Calculated properties

Within HSE06 + transition-state theory with a kT/h prefactor, an As dangling bond (backed by three Ga) near the interface of HfO2 on GaAs(110) (1.2 Å into the GaAs from interface 2, the lower (110) face of GaAs against HfO2, total charge 0, reaction: As• + NH3 → As-NH2 + H) (remark: one path at one site in one model; the released atom ends up bonded, not free; not checked against measurements) is found to have a log10 of the zero-point-corrected forward rate per second (at 125 °C) of -13.9, a log10 of the zero-point-corrected forward rate per second (at 400 °C) of -2.7, a log10 of the zero-point-corrected reverse rate per second (at 125 °C) of 8.8 and a log10 of the zero-point-corrected reverse rate per second (at 400 °C) of 10.7. Within hybrid DFT (HSE06), Co at the Si position (Co_Si) in 3C-silicon carbide (3C polytype, charge -2, spin 3/2, about Td symmetry) is found to have a net spin on all the C atoms of 0.34 electrons, a net spin on all the Co atoms of 2.46 electrons and a net spin on all the Si atoms of 0.20 electrons. The removal of one surface atom as SiCl4(g) on a-Si2N2O bearing 1.7 NH2, 3.4 OH and 3.4 NH nm⁻², after adsorption of 6.8 HCl nm⁻² (1.18 nm² cell) was studied in HSE06//r2SCAN+rVV10 (remark: not checked against measurements; a rebuilt layer, which a real surface needn't reach; an upper bound; one patch of a glass that a learned potential made; the starting surface has a lower form), where its removal energy (at the easiest site found, with any ligands taken from the surface) equals 4.14 eV. a gallium vacancy near the interface of Al2SiO5 with the (0001) surface of GaN (1.5 Å into the GaN from interface 2, the N face, (000-1), of GaN against Al2SiO5, at a site bonded to 4 N) was studied in DFT (r2SCAN) (remark: one site in one model; one charge is only metastable; not converged with the cell's size; the same calculation in HSE06 missed its lab check), where its transition level above valence band of GaN (-2/-3) equals 2.46 eV. Within r2SCAN+rVV10, single Zn atom on freestanding 1T-HfS2 monolayer with two S vacancies at nearest sites on opposite faces (where it lands) is found to have a shortest Zn-S distance of 2.58 Å. A foreign Bi atom on the (100) crystal face of copper (Cu) (space group #225) (unreconstructed, with the step along [011], on the vicinal (9 -1 1) surface with terraces 11.4 Å wide, one Bi per 7.6 Å of step) was studied in RPBE on rescaled PBEsol geometries (remark: the same calculation in r2SCAN+rVV10 missed its lab check), where its binding energy to the step (from its best terrace site to its best step site, positive if it gathers at steps) equals 0.15 eV, its change in the step energy per length (on moving the Bi from the terrace to the step) equals -20 meV/Å, its log10 of the ratio of its best step site's occupancy to its best terrace site's (dilute Boltzmann estimate at 25 °C) equals 2.6, its log10 of the ratio of its best step site's occupancy to its best terrace site's (dilute Boltzmann estimate at 200 °C) equals 1.6 and its log10 of the ratio of its best step site's occupancy to its best terrace site's (dilute Boltzmann estimate at 400 °C) equals 1.1. CH2CHCH* on Ir(100) was studied in optB88-vdW//rev-vdW-DF2 (remark: the same calculation in rev-vdW-DF2 missed its lab check), where its formation energy (against CH4(g) and H2(g)) equals 1.63 eV. An O atom (bonded to 4 In and 1 Zn; to 3 In without the defect; 3.55 Å from the defect) at an O vacancy holding one H (charge -1; as H on metal; the missing O was bonded to 2 In and 1 Ga; nearest metals In at 1.6 Å, In at 2.1 Å, Ga at 2.4 Å, Zn at 3.6 Å and In at 3.9 Å) in amorphous phase of In-Ga-Zn-O with 10:1:1 cation stoichiometry was studied in DFT (r2SCAN) (remark: such values missed their lab check; a learned potential made the glass; it may ionize in a larger cell; metals trap two of the electrons, and in HSE06 such forms are almost never as stable as charge +1), where its quadrupole coupling C_Q of ¹⁷O equals 3.95 MHz and its field-gradient asymmetry η equals 0.30. Within binary-encounter-Bethe (BEB) theory on Hartree-Fock orbitals with an ωB97M-V threshold, gaseous SiHFBr (name: bromofluorosilyl radical) (remark: this method missed its lab check) is found to have a peak total electron-impact ionization cross section of 7.87 Å². interstitial Cl in amorphous In-Ga-Zn-O with an In:Ga:Zn atomic ratio of 1:3:6 (mean over sites) was studied in DD-PBE0 (remark: a learned potential made the glass; not checked against measurements; a lower hop is often missed; one hop doesn't show how mobile it is), where its lowest single-hop barrier (charge -1, Cl moves to another place) equals 1.37 eV. Within hybrid DFT (HSE06), the Al–Ti complex (Al_Ga–Ti_Ga) in beta-gallium(III) oxide (charge 0, spin 1/2, on the Ga site with 6 O at a mean 2.00 Å and the Ga site with 6 O at a mean 2.00 Å, about C1 symmetry, nucleus: Ga with 4 O at 1.83 to 1.87 Å, 3.29 Å from the atom with the most spin) (remark: the sign means little, as η is near 1) is found to have a quadrupole coupling eQVzz/h of ⁶⁹Ga of 15.6 MHz and a field-gradient asymmetry η of 0.94. The P–vacancy complex (P_In–Vac_In) in indium(III) phosphide (InP) (charge -1, Cs symmetry, local vibrational mode: the highest of 10 found about its light atoms, mainly a stretch of P-P) was studied in DFT (r2SCAN) (remark: further local modes may be missing), where its share of the mode's kinetic energy (on the defect's P) equals 0.60, its share of the mode's kinetic energy (on a P 2.19 Å from the defect's P) equals 0.30, its share of the mode's kinetic energy (on a P 2.28 Å from the defect's P) equals 0.03 and its angle of the motion from a ⟨111⟩ direction (for the defect's P) equals 11 degrees. Within rev-vdW-DF2, conversion of surface-bound cyclo[C(CH3)(O)CHCCHCH] to cyclo[C(CH3)(O)CHCCCH] by O adatoms, with OH* as co-product, on Rh(100) (remark: this method missed its lab check) is found to have an activation barrier from the separately adsorbed reactants of 1.16 eV. Within r2SCAN on HSE06 geometries, the La–Si complex (La_Zr–Si_Hf) in HZO (HfZrO4) (space group #7) (polar orthorhombic phase, Hf and Zr in alternate (001) planes, charge 0, spin 1/2, about C1 symmetry, nucleus: Zr with 7 O at 2.03 to 2.41 Å, 2.05 Å from the atom with the most spin) (remark: a lower, rearranged state exists; the isotropic part is numerically unsure by about 3 MHz; the isotropic part lacks core polarization; in a test radical the isotropic part was over 25% off the all-electron value) is found to have an isotropic ⁹¹Zr hyperfine coupling a of 8.08 MHz. Within RPBE on rescaled rev-vdW-DF2 geometries, the P_Si defect 2.1 Å beneath the Sc-terminated (010) surface of ScSi (axes c < a < b) (remark: the same calculation in rev-vdW-DF2 missed its lab check on pure metals; run without spin, though it may be magnetic) is found to have a substitution energy (P taken from gaseous PH3 minus 3/2 H2, Si returned to solid Si) of -0.38 eV. Co at the Y position (Co_Y) in cubic yttria (space group #206) (on the Y site with 6 O neighbours at a mean 2.28 Å, net spin 6 μB at charge +2 and 5 μB at charge +1, in a metastable form at charge +1) was studied in hybrid DFT (HSE06) (remark: the same atoms are lower as another defect; the spin is unsure), where its transition level above valence band (+2/+1) equals 0.65 eV and its transition level below conduction band (+2/+1) equals 5.01 eV.